1. Au₂Ni₃Y (P6/mmm): r2SCAN+rVV10 formation energy from the elements -0.33 eV per atom
2. AlIr₂SiSr₂ (P4mm): r2SCAN meta-GGA formation energy from the elements -0.73 eV per atom
3. LaNaSe₂ (R3̄m): PET-MAD-S 1.6 (machine-learned potential) formation energy from the elements -2.05 eV per atom
4. ordered CdS₀.₂₅Se₀.₂₅Te₀.₅ (R3m): GGA-PBEsol formation energy from the elements -0.46 eV per atom
5. InMg₂Rh₃ (P4/mmm): rev-vdW-DF2 (remark: doubtful: it includes the strain energy of another functional's geometry) formation energy from the elements -0.46 eV per atom
6. As3AlN3P (P3m1): MACE-MPA-0 (machine-learned potential) formation energy from the elements 0.14 eV per atom
7. C₄CaFe₄La₃ (I4mm): PET-OMat-S (machine-learned potential) formation energy from the elements -0.21 eV per atom
8. ordered TaW₀.₅Mo₀.₅P₂ (P3m1): PET-OMAD-S (machine-learned potential) formation energy from the elements -0.76 eV per atom